{"compound": "dicobalt hexacarbonyl tert-butylacetylene (CCTBA) on bare copper (111)", "system": "undissociated, 0.67 molecules/nm²", "method": "r2SCAN+rVV10", "remark": "partly dissociated, with a bond stretched by over 18%", "largest Δd(Co-Co) on adsorption [Å]": 1.830, "maximum change in Co–C bond length upon adsorption [Å]": 1.353, "largest Δd(C-C) on adsorption [Å]": 0.084}